Calculated properties

Crystal, System, Method, Remark, Result
the aqueous cleavage of the Hf-N bond of Hf(OH)3-NHHf(OH)3 (a cluster model of the oxidised surface of a nitride of Hf) by acid hydrolysis with H3O⁺, "3 further explicit waters, etchant at 1 mol/L, hydrolysis", PBE0-D3(BJ)/SMD//B3LYP-D4, "this method missed its lab check; rough, as its top isn't a saddle; the metal has fewer neighbors than in many solids, so may react far more easily than its film; the metal may hold too few waters; ωB97M-V's barriers on metals are below measured ones; forms with a further bridge, which can be much lower, were left out", "Gibbs energy barrier at 25 °C (largest rise from the reactants or any minimum reached first) 53.4 kJ/mol; log10 of the Eyring rate per bond in s⁻¹ (25 °C, 1 mol/L of etchant) 3.4"
the aqueous cleavage of the Ga-As bond of Ga(OH)2(H2O)-AsH2 (a cluster model of GaAs) by acid hydrolysis with H3O⁺, "3 further explicit waters, etchant at 1 mol/L, hydrolysis", r²SCAN-D4/SMD//B3LYP-D4, "this method missed its lab check; the metal has fewer neighbors than in many solids, so may react far more easily than its film; the metal may hold too few waters; ωB97M-V's barriers on metals are below measured ones", "Gibbs energy barrier at 25 °C (largest rise from the reactants or any minimum reached first) 60.8 kJ/mol; log10 of the Eyring rate per bond in s⁻¹ (25 °C, 1 mol/L of etchant) 2.1"
HF2⁻-induced Ge–O bond breaking in the oxidized-SiGe model compound GeF3-OSiH3 in water, "3 added explicit waters, c(etchant) = 1 mol/L, along the associative path", ωB97M-V/SMD//B3LYP-D4, this method missed its lab check, "Gibbs energy barrier at 25 °C (largest rise from the reactants or any minimum reached first) 46.7 kJ/mol; log10 of the Eyring rate per bond in s⁻¹ (25 °C, 1 mol/L of etchant) 4.6"
Si-C bond breaking by OH⁻ in the water-solvated Si(OH)F2-CH3 cluster model of a low-permittivity organosilicate, "3 added explicit waters, c(etchant) = 1 mol/L, along the associative path", ωB97M-V/SMD//B3LYP-D4, this method missed its lab check, "Gibbs energy barrier at 25 °C (largest rise from the reactants or any minimum reached first) 151.3 kJ/mol; log10 of the Eyring rate per bond in s⁻¹ (25 °C, 1 mol/L of etchant) -13.7; log10 of the second-order Eyring rate constant per bond in L mol⁻¹ s⁻¹ (25 °C, dilute limit) -8.6"
"aqueous cleavage of the Ga-O bond of Ga(OH)2(H2O)-OZn(OH)(H2O)2 (a cluster model of an oxide of In, Ga, Zn or Sn, such as IGZO or ITO) by H2O2 (keeping its O-O bond)", "3 additional explicit water molecules, 1 M etchant, pathway in which the metal first binds the incoming group", LC-ωPBE-D3(BJ)/SMD//B3LYP-D4, "this method missed its lab check; the metal has fewer neighbors than in many solids, so may react far more easily than its film; the metal may hold too few waters; ωB97M-V's barriers on metals are below measured ones; forms with a further bridge, which can be much lower, were left out", "Gibbs energy barrier at 25 °C (largest rise from the reactants or any minimum reached first) 50.1 kJ/mol; log10 of the Eyring rate per bond in s⁻¹ (25 °C, 1 mol/L of etchant) 4.0"
the aqueous cleavage of the Si-O bond of Si(OH)3-OSiH3 (a cluster model of SiO2) by NH2OH (by its O), "3 further explicit waters, etchant at 1 mol/L, associative path", PBE0-D3(BJ)/SMD//B3LYP-D4, this method missed its lab check, "Gibbs energy barrier at 25 °C (largest rise from the reactants or any minimum reached first) 86.4 kJ/mol; log10 of the Eyring rate per bond in s⁻¹ (25 °C, 1 mol/L of etchant) -2.4"
aqueous cleavage of the Si-As bond of SiH2(OH)-AsH2 (a cluster model of arsenic-doped silicon) by F⁻, "3 added explicit waters, c(etchant) = 1 mol/L, along the associative path", ωB97M-V/C-PCM//B3LYP-D4, this method missed its lab check, "Gibbs energy barrier at 25 °C (largest rise from the reactants or any minimum reached first) 36.3 kJ/mol; log10 of the Eyring rate per bond in s⁻¹ (25 °C, 1 mol/L of etchant) 6.4"
"aqueous GaCl2(H2O)-SbH2 + HF reaction (Ga–Sb cleavage, GaSb cluster model)", "3 additional explicit water molecules, 1 M etchant, pathway in which the metal first binds the incoming group", LC-ωPBE-D3(BJ)/SMD//B3LYP-D4, "this method missed its lab check; the metal has fewer neighbors than in many solids, so may react far more easily than its film; the metal may hold too few waters; ωB97M-V's barriers on metals are below measured ones", "Gibbs energy barrier at 25 °C (largest rise from the reactants or any minimum reached first) 62.8 kJ/mol; log10 of the Eyring rate per bond in s⁻¹ (25 °C, 1 mol/L of etchant) 1.8"
aqueous cleavage of the Si-O bond of Si(OH)3-OPO(OH)2 (a cluster model of phosphosilicate glass) by HF with H3O⁺, "with 3 extra water molecules treated explicitly, 1 mol L⁻¹ preassembled etchant, via an associative pathway", ωB97M-V/SMD//B3LYP-D4, this method missed its lab check, "Gibbs energy barrier at 25 °C (largest rise from the reactants or any minimum reached first) 31.8 kJ/mol; log10 of the Eyring rate per bond in s⁻¹ (25 °C, 1 mol/L of preassociated etchant) 7.2"
the aqueous oxidation of the Si-C bond of Si(OH)3-CH2SiH3 (a cluster model of SiC or SiCO) by HO2⁻, "3 further explicit waters, etchant at 1 mol/L, multistep oxidation", ωB97M-V/C-PCM//B3LYP-D4, "this method missed its lab check; probably too high, as this functional overestimates saddles with a long O-O bond", "Gibbs energy barrier at 25 °C (largest rise from the reactants or any minimum reached first) 118.6 kJ/mol; log10 of the Eyring rate per bond in s⁻¹ (25 °C, 1 mol/L of etchant) -8.0"
the aqueous cleavage of the Si-O bond of SiF3-OB(OH)3⁻ (a cluster model of borosilicate glass) by F⁻, "3 further explicit waters, etchant at 1 mol/L, associative path", LC-ωPBE-D3(BJ)/SMD//B3LYP-D4, this method missed its lab check; continuum solvation is poor at so high a charge, "Gibbs energy barrier at 25 °C (largest rise from the reactants or any minimum reached first) 50.7 kJ/mol; log10 of the Eyring rate per bond in s⁻¹ (25 °C, 1 mol/L of etchant) 3.9"
"aqueous InCl2(H2O)-NH2 + HF reaction (In–N cleavage, InN cluster model)", "3 additional explicit water molecules, 1 M etchant, pathway in which the metal first binds the incoming group", LC-ωPBE-D3(BJ)/SMD//B3LYP-D4, "this method missed its lab check; the metal has fewer neighbors than in many solids, so may react far more easily than its film; the metal may hold too few waters; ωB97M-V's barriers on metals are below measured ones", "Gibbs energy barrier at 25 °C (largest rise from the reactants or any minimum reached first) 62.2 kJ/mol; log10 of the Eyring rate per bond in s⁻¹ (25 °C, 1 mol/L of etchant) 1.9"
"SiF-Si bond cleavage on model Si(111) (corner of a Si10 cage, H caps, etchant: OH⁻, solvent: water)", "3 added explicit waters, c(etchant) = 1 mol/L, along the associative path", r²SCAN-D4/SMD//B3LYP-D4, this method missed its lab check, "Gibbs energy barrier at 25 °C (largest rise from the reactants or any minimum reached first) 45.8 kJ/mol; log10 of the Eyring rate per bond in s⁻¹ (25 °C, 1 mol/L of etchant) 4.8"
Si–N bond-breaking reaction of Si(NH2)3-NHSiH3 (a cluster representing silicon nitride) with F⁻ and NH4⁺ in water, "with 3 extra water molecules treated explicitly, 1 mol L⁻¹ preassembled etchant, via an associative pathway", LC-ωPBE-D3(BJ)/SMD//B3LYP-D4, "this method missed its lab check; probably overstates the barrier, as another protonated group would leave first; ωB97M-V's Si-N barriers are far below those from measured etch rates", "Gibbs energy barrier at 25 °C (largest rise from the reactants or any minimum reached first, even off the path) 58.7 kJ/mol; log10 of the Eyring rate per bond in s⁻¹ (25 °C, 1 mol/L of preassociated etchant) 2.5"
H3O⁺-mediated Si–N hydrolysis in the SiN_x cluster model Si(NH2)2(OH)-NHSiH3 in aqueous acid, "no further explicit waters, etchant at 1 mol/L, associative path", DLPNO-CCSD(T)/CBS//B3LYP-D4 plus ωB97M-V/SMD solvation, "this method missed its lab check; probably overstates the barrier, as another protonated group would leave first; with so few waters the separated reactants lie too high, so the etchant seems too reactive; ωB97M-V's Si-N barriers are far below those from measured etch rates", "Gibbs energy barrier at 25 °C (largest rise from the reactants or any minimum reached first) 128.3 kJ/mol; log10 of the Eyring rate per bond in s⁻¹ (25 °C, 1 mol/L of etchant) -9.7"
HCl-mediated Ge–O cleavage of GeF3-OSiH3 in water (cluster model for the oxide of SiGe), "with 3 extra water molecules treated explicitly, 1 mol L⁻¹ preassembled etchant, via an associative pathway", LC-ωPBE-D3(BJ)/SMD//B3LYP-D4, this method missed its lab check, "Gibbs energy barrier at 25 °C (largest rise from the reactants or any minimum reached first) 36.3 kJ/mol; log10 of the Eyring rate per bond in s⁻¹ (25 °C, 1 mol/L of preassociated etchant) 6.4"